{"compound": "SrSiO3", "space_group": "R-3", "method": "DFT (r2SCAN)", "wavenumber of the lowest-lying optical phonon at the Brillouin zone centre (negative if imaginary) [1/cm]": 144.1}